Calculated properties

Compound; System; Theory; Remark; Reaction energy without zero-point or thermal corrections [eV]; ΔG_rxn (200 °C, each gas at 1 bar) [eV]; ΔG_rxn (300 °C, each gas at 1 bar) [eV]; ΔG_rxn (400 °C, each gas at 1 bar) [eV]
the reaction Ru(acac)2(CO)2(g) + SiH4(g) → RuSi(s) + 2 CH3CHO(g) + 2 C2H4(g) + 4 CO(g) + H2(g); acac: acetylacetonate; rev-vdW-DF2; this method missed its lab check, putting depositions too far uphill; 5.01; -0.69; -1.78; -2.86
the reaction Ir(CH2CHCHCH2)Cp(g) + 5/4 NH3(g) → Ir(s) + 3/4 CpH(g) + CH2CHCHCH2(g) + 5/4 HCN(g) + 3/2 H2(g); -; optB88-vdW//rev-vdW-DF2; this method missed its lab check, putting depositions too far uphill; 1.65; -0.45; -0.80; -1.16
the reaction 2 MoOF4(g) + 2 NH3(g) → Mo(s) + MoO2F2(g) + N2(g) + 6 HF(g); -; RPBE//rev-vdW-DF2; this method missed its lab check, putting depositions too far uphill; 3.42; 0.55; 0.00; -0.55
reaction 1/2 [RuCl4]2(g) + 4 HI(g) → Ru(s) + 2 I2(g) + 4 HCl(g); -; optB88-vdW//rev-vdW-DF2; this method missed its lab check, putting depositions too far uphill; -1.17; -1.97; -2.14; -2.31
reaction Rh(acac)(CO)2(g) + 27/2 H2O2(g) → Rh(s) + 7 CO2(g) + 17 H2O(g); acac: acetylacetonate; rev-vdW-DF2; this method missed its lab check, putting depositions too far uphill; -42.29; -48.54; -49.77; -50.97
the reaction Mo(N(CH3)2)4(g) + 8 SiHCl3(g) → MoSi2(s) + 6 SiCl4(g) + 4 CH3NCH2(g) + 6 H2(g); -; optB88-vdW//rev-vdW-DF2; this method missed its lab check, putting depositions too far uphill; 2.41; -2.29; -3.10; -3.91
reaction Ni(Me-amd)2(g) + 2 SiH3N(CH3)2(g) → NiSi2(s) + 2 CH3NC(CH3)NCH2(g) + 2 CH3NCH2(g) + 5 H2(g); Me-amd: N,N'-dimethylacetamidinate; rev-vdW-DF2; this method missed its lab check, putting depositions too far uphill; 3.38; -1.08; -1.84; -2.61
the reaction Ir(acac)3(g) + SiH2Cl2(g) → IrSi(s) + 3/2 CH3CHCH2(g) + 3 CH2CO(g) + 3/2 C2H4(g) + 3/2 CO2(g) + 2 HCl(g); acac: acetylacetonate; rev-vdW-DF2; this method missed its lab check, putting depositions too far uphill; 5.12; -1.36; -2.58; -3.78
reaction TiBr4(g) + 3/2 SiH4(g) → TiSi(s) + 1/2 SiBr2(g) + 3/2 H2(g) + 3 HBr(g); -; optB88-vdW//rev-vdW-DF2; this method missed its lab check, putting depositions too far uphill; 3.44; 1.86; 1.56; 1.26
the reaction Ti(N(CH3)2)3Cp(g) + 15/4 [AlH(CH3)2]2(g) → TiAl(s) + 13/2 Al(CH3)3(g) + 3 HCN(g) + 7/2 CH4(g); -; rev-vdW-DF2; this method missed its lab check, putting depositions too far uphill; 4.87; -2.10; -3.49; -4.86
reaction 3 MoCl4(g) + 1/2 Si2Cl6(g) + 15/2 H2(g) → Mo3Si(s) + 15 HCl(g); -; rev-vdW-DF2; this method missed its lab check, putting depositions too far uphill; 2.33; -0.09; -0.61; -1.11
reaction 3 Rh(CH2CHCH2)3(g) + 8 SiH3Cl(g) → Rh3Si4(s) + 9 CH3CHCH2(g) + 4 SiCl2(g) + 15/2 H2(g); -; rev-vdW-DF2; this method missed its lab check, putting depositions too far uphill; -6.22; -13.01; -14.43; -15.84
reaction 2 Ru(C6H6)(chd)(g) + 6 SiH3Cl(g) → Ru2Si3(s) + 2 C6H6(g) + 3 SiCl2(g) + 6 C2H2(g) + 11 H2(g); chd: 1,3-cyclohexadiene; RPBE//rev-vdW-DF2; this method missed its lab check, putting depositions too far uphill; 11.41; 0.69; -1.25; -3.21
reaction W(CH3)6(gas) + 8/3 Si3H8(gas) ⟶ WSi2(solid) + 6 SiH3CH3(gas) + 5/3 H2(gas); -; r²SCAN+rVV10//rev-vdW-DF2; this method missed its lab check, putting depositions too far uphill; -7.80; -9.93; -10.36; -10.77
reaction Ir(acac)3(g) + AlCl3(g) + 12 H2(g) → IrAl(s) + 15/2 C2H4(g) + 3 HCl(g) + 6 H2O(g); acac: acetylacetonate; r²SCAN+rVV10//rev-vdW-DF2; this method missed its lab check, putting depositions too far uphill; 1.38; -0.77; -1.47; -2.13
the reaction Co(CO)3(NO)(g) → Co(s) + C(s) + 2 CO2(g) + 1/2 N2(g); -; RPBE//rev-vdW-DF2; this method missed its lab check, putting depositions too far uphill; -2.60; -3.25; -3.38; -3.51
reaction 5/2 TiAl(s) + AlI3(g) → 7/4 TiAl2(s) + 3/4 TiI4(g); -; RPBE//rev-vdW-DF2; this method missed its lab check, putting depositions too far uphill; -0.82; -0.54; -0.49; -0.44
reaction 3 AlH(CH3)2(g) + CoCl2(g) → CoAl(s) + 2 AlH(CH3)Cl(g) + 1/2 H2(g) + 4 CH3(g); -; rev-vdW-DF2; this method missed its lab check, putting depositions too far uphill; 1.70; 0.14; -0.12; -0.39
reaction 1/2 [CoCl2]2(g) + 3 SiH3N(CH3)2(g) → CoSi2(s) + 3 CH3NCH2(g) + SiCl2(g) + 6 H2(g); -; optB88-vdW//rev-vdW-DF2; this method missed its lab check, putting depositions too far uphill; 2.16; -2.27; -3.03; -3.81
reaction Ti(CH3)Cl3(g) + 21/2 SiH2Cl2(g) → TiSi2(s) + SiCl3CH3(g) + 6 SiHCl3(g) + 3/2 SiCl2(g) + 15/2 H2(g); -; RPBE//rev-vdW-DF2; this method missed its lab check, putting depositions too far uphill; 1.28; -0.88; -1.27; -1.67
reaction Ti(N(CH3)2)3Cp(g) + 13/2 [AlH(CH3)2]2(g) → Al3Ti(s) + Al(CH3)2Cp(g) + 9 Al(CH3)3(g) + 3 HCN(g) + 19/2 H2(g); -; optB88-vdW//rev-vdW-DF2; this method missed its lab check, putting depositions too far uphill; 11.15; -0.85; -3.03; -5.21
reaction Cu(acac)2(g) + 8 Al(CH3)2Cl(g) → CuAl2(s) + 2 Al(acac)(CH3)2(g) + 4 Al(CH3)Cl2(g) + 8 CH3(g); acac: acetylacetonate; optB88-vdW//rev-vdW-DF2; this method missed its lab check, putting depositions too far uphill; 9.34; 5.92; 5.34; 4.77
reaction 2 Ni(iPr-dad)2(g) + 1/2 Si2Cl6(g) → Ni2Si(s) + 4 CH3CHCH2(g) + 4 CH3CN(g) + 4 C2H2(g) + 4 HCN(g) + 13/2 H2(g) + 3 HCl(g); iPr-dad: 1,4-diisopropyl-1,4-diazabutadiene; optB88-vdW//rev-vdW-DF2; this method missed its lab check, putting depositions too far uphill; 24.56; 4.04; 0.40; -3.25
the reaction Mo(s) + H2O2(g) → MoO2(s) + H2(g); -; r²SCAN+rVV10//rev-vdW-DF2; not checked against measurements; -5.14; -4.99; -4.92; -4.85